| compound | case | functional | remark | number of contacts from film Hf to electrode Pt, normalized by interface area [per nm²] | shortest contact distance between film Hf and electrode Pt atoms [Å] | average length of interfacial contacts between Hf atoms of the film and Pt atoms of the electrode [Å] |
|---|---|---|---|---|---|---|
| Pt(111)/Pca2_1-Hf0.5Zr0.5O2(111)/Pt(111) junction in short circuit | 6 cation planes thick, ordered alloy, fcc Pt strained to fit the film, abrupt single-domain model, polarization counted from cubic fluorite, with Si in place of all the outermost cations at its top interface, polarized toward the top interface, at the interface that the polarization points away from | r2SCAN+rVV10 | not checked against measurements; an electrode reconstructed | 13.3 | 3.09 | 3.46 |